First-principles data

monoclinic hafnium oxide, interstitial hydrogen, C1 geometry, q = -1 by HSE06 at r2SCAN's lattice → average distance between the defect H atom and 2 neighboring Hf atoms 1.990 Å